Calculated properties

Compound	System	Method	Remark	Result
amorphous SiO$_{2}$ surface bearing 4.1 OH groups per nm²	reaction O-[C8H11O2Si]* + MoCl5 → O-MoCl4* + [C8H11O2Si]Cl at a full inhibitor layer of trimethoxy(phenyl)silane (bound by SiPh(OMe)3 + H* → SiC8H11O2* + CH4O; 2.1 per nm²), cell footprint 1.45 nm², gas pressure set to 10 Pa	transition-state theory on HSE06-D3(BJ)//r2SCAN+rVV10	not checked against measurements; an unconfirmed saddle; one patch of a glass that a learned potential made; the slab has a lower form; with estimated vibrations	log10[k(400 °C)/s⁻¹] for the adsorbed precursor state reacting -5.3
amorphous Si3N4 with 4.3 NH2 and 4.3 NH per nm²	reaction [C5H7O2]* + Ru(EtCp)(NC4H4) → EtCp* + [C5H7O2]Ru(NC4H4) (Ru(EtCp)(NC4H4) = (ethylcyclopentadienyl)(pyrrolyl)ruthenium) at a full inhibitor layer of acetylacetone (enol) (bound by Hacac + NH2* → C5H7O2* + NH3; 3.4 per nm²), less one molecule per cell,, 1.16 nm² cell, gas at 10 Pa	transition-state theory on optB88-vdW//r2SCAN+rVV10	not checked against measurements; from a constrained structure, not a true saddle; its edge-sharing tetrahedra may be unusually reactive; one patch of a glass that a learned potential made; the slab has a lower form; with estimated vibrations	log10[k(250 °C)/s⁻¹] for the adsorbed precursor state reacting -47.3
amorphous Al$_{2}$O$_{3}$ surface bearing 7.2 OH groups per nm²	reaction [C4H12NSi]* + Mo(PhEt)2 → [C4H12NSi]Mo(PhEt)* + PhEt (Mo(PhEt)2 = bis(ethylbenzene)molybdenum) at a full inhibitor layer of bis(dimethylamino)dimethylsilane (bound by SiMe2(NMe2)2 + H* → SiC4H12N* + C2H7N; 1.8 per nm²), less one molecule per cell,, cell footprint 1.11 nm², gas pressure set to 10 Pa	transition-state theory on HSE06-D3(BJ)//r2SCAN+rVV10	not checked against measurements; crowded by its periodic images; from a constrained structure, not a true saddle; one patch of a glass that a learned potential made; the slab has a lower form; with estimated vibrations	log10[k(250 °C)/s⁻¹] for the adsorbed precursor state reacting -19.5